Calculated properties

Sb at the Se position (Sb_Se) in Ta₃ReS₆Se₂ [Cm, no. 8] (1/4 substitution) was studied in MS0, where its density of states N(E) averaged over approximately EF ± 0.4 eV equals 0.305 states/eV per atom.

Within hybrid DFT (HSE06), Al substituting for Fe in FeCo2NiB4 [Pm] (1 in 4) is found to have a density of states N(E) averaged over approximately EF ± 0.4 eV of 0.219 states/eV per atom.

Within MS1, Cs₄CuBr₃ [Cmmm, no. 65] is found to have a calculated energy gap of 2.67 eV.

Within PET-OMat-S (machine-learned potential), a neutral As-site vacancy (V_As) (8-fold site) in Hf₂GeAs₃ [P-4m2, no. 115] (24-atom cell, μi = μi(pure element)) is found to have a defect formation energy of 1.51 eV.

BaZnBiSb(100) [I4/mmm, no. 139] (9.1 Å thick layer) was studied in HISS, where its calculated energy gap equals 0.00 eV.

Within hybrid DFT (HSE06), SrRh₂Ga₂ [I4/mmm, no. 139] is found to have a density of states N(E) averaged over approximately EF ± 0.2 eV of 0.222 states/eV per atom.

Within optPBE-vdW, Pd₇Cu₄In(001) [P-1, no. 2] (6.6 Å thick layer) (remark: doubtful: it includes the strain energy of another functional's geometry) is found to have a surface energy σ of 1.43 J m⁻².

A neutral Te-on-Zn antisite (Te_Zn) in ordered Cd₀.₇₅Zn₀.₂₅Se₀.₅Te₀.₅ [Amm2, no. 38] (32-atom cell, μi = μi(pure element)) was studied in r2SCAN+D3(BJ) (remark: doubtful: it includes the strain energy of another functional's geometry), where its defect formation energy equals 2.54 eV.

Within evGW0@r2SCAN, In5Al3As8 [P222] is found to have a calculated widest gap in the density of states around EF of 1.085 eV and a calculated energy of the lowest unoccupied state relative to the highest occupied state of 1.085 eV.

Within hybrid DFT (HSE06), a neutral Sc-site vacancy (V_Sc) in ScZrZn₂ [P4/mmm, no. 123] (32-atom cell, μi = μi(pure element)) (remark: doubtful: it includes the strain energy of another functional's geometry) is found to have a defect formation energy of 2.35 eV.

Pt₅Se₄ [P2₁/c, no. 14] was studied in DFT (r2SCAN), where its ΔHf equals -0.37 eV atom⁻¹. In experiments on it, the formation enthalpy is -242.7 kJ/mol (monoclinic, 298 K).

Within OFR2, Mn7InN2 [P4/mmm] is found to have a density of states N(E) averaged over approximately EF ± 0.4 eV of 0.668 states/eV per atom, a degree of spin polarisation around EF of -20.06 % and a maximum site-projected spin moment of 3.624 Bohr magnetons.

Within DFT (PBEsol), Na₂ZrGe₂O₇ [P-1, no. 2] is found to have a ΔHf of -2.23 eV atom⁻¹.

The (11-20) surface of ScPt4Al3 [R-3m] (6.4 Å film) was studied in DFT (r2SCAN), where its density of states N(E) averaged over approximately EF ± 0.2 eV equals 0.429 states/eV per atom.

Within DFT (PBEsol), FePt₂Ni₈ [C2/m, no. 12] (remark: without LO-TO splitting) is found to have a maximum zone-center phonon frequency (no LO-TO splitting) of 272 cm-1.

Within DFT (PBEsol), Ba₃Sr₂Ca [Cmmm, no. 65] is found to have a V/N of 52.4 Å^3/atom.

Ca at the Ba position (Ca_Ba) in BaYCuSe₃ [Cmcm, no. 63] (1/6 substitution) was studied in hybrid DFT (HSE06), where its calculated widest gap in the density of states around EF equals 1.839 eV and its calculated energy of the lowest unoccupied state relative to the highest occupied state equals 1.839 eV.

A freestanding sheet of CrSeBr [Pmmn, no. 59] (layer count 2) was studied in PBEsol+DMFT, where its calculated energy gap equals 0.71 eV.

Within hybrid DFT (HSE06), Mg₃Pb₃S₄Se₂ [C2, no. 5] is found to have a calculated widest gap in the density of states around EF of 1.826 eV and a calculated energy of the lowest unoccupied state relative to the highest occupied state of 1.826 eV.

F at the O position (F_O) (next to 3 Na, 2 Ni and 1 Pb) in Na₂NiPbO₄ [P2/m, no. 10] (12.5% F doping) was studied in DFT (r2SCAN), where its length of lattice vector a equals 5.500 Å, its cell length b equals 3.291 Å, its cell parameter along the c axis equals 5.731 Å, its mean distance between the dopant and its 6 nearest neighbours equals 2.375 Å and its change in average atomic volume equals 3.638 %.

Within DFT (r2SCAN), Sc₂SiTe(10-10) [R-3m, no. 166] (4.5 Å thick layer) is found to have a surface energy σ of 1.02 J m⁻².

Within r2SCAN+SOC, Mg substituting for Au in Ni2AuSn4 [R-3m] (1 in 4) is found to have a density of states N(E) averaged over approximately EF ± 0.4 eV of 0.355 states/eV per atom.

A neutral Sr-site vacancy (V_Sr) (8-fold site) in Sr₄HfO₆ [R-3c, no. 167] (44-atom cell, μi = μi(pure element)) was studied in r2SCAN+D3(BJ), where its defect formation energy equals 9.12 eV.

Within MACE-MPA-0 (machine-learned potential), Pt5Cu4 [I4/mmm] is found to have a G_VRH of 60.92 GPa, a Young's modulus (Voigt–Reuss–Hill average) of 165.4 GPa, an elastic modulus C11 of 316.0 GPa, an elastic modulus C12 of 114.2 GPa, an elastic modulus C13 of 165.5 GPa and an elastic modulus C33 of 225.6 GPa.

W at the Ti position (W_Ti) (next to 1 Pd and 13 Ti) in Ti₄Pd [I4/mmm, no. 139] (1/20 substitution) was studied in r2SCAN+SOC (remark: doubtful: it includes the strain energy of another functional's geometry), where its substitution energy equals -0.32 eV.

Within hybrid DFT (HSE06), Hf substituting for Ti in Ti2InGa [P4/mmm] (1 in 16) (remark: doubtful: it includes the strain energy of another functional's geometry) is found to have a substitution energy of 0.14 eV.

The (010) surface of PbBiO2F [P21/m] (7.7 Å film) was studied in DFT-LDA, where its valence band maximum below the vacuum level equals 5.40 eV.

Within PBEsol+D3, the neutral P self-interstitial (Pᵢ) in Ca₂GeP₂ [Cmc2₁, no. 36] (supercell size: 30 atoms) is found to have a calculated widest gap in the density of states around EF of 0.222 eV and a calculated energy of the lowest unoccupied state relative to the highest occupied state of 0.000 eV.

Within DFT (r2SCAN), MgHfAs₂(11-20) [R3m, no. 160] (9.5 Å thick layer) is found to have a density of states N(E) averaged over approximately EF ± 0.2 eV of 0.159 states/eV per atom.

S at the N position (S_N) (next to 2 Ti and 4 V) in Zr₂Ti₃V₃N₄ [Pm, no. 6] (1/8 substitution) was studied in DFT (PBEsol), where its density of states N(E) averaged over approximately EF ± 0.4 eV equals 0.678 states/eV per atom.

Within hybrid DFT (HSE06), Pb substituting for Sn (next to 1 Ge, 2 Si and 1 Sn) in Sn2GeSi2 [P-1] (1 in 12) (remark: doubtful: it includes the strain energy of another functional's geometry) is found to have a substitution energy of 0.55 eV.

BaP₂O₄H₄ [P2/c, no. 13] was studied in DD-RSH-CAM, where its calculated widest gap in the density of states around EF equals 8.642 eV and its calculated energy of the lowest unoccupied state relative to the highest occupied state equals 8.642 eV.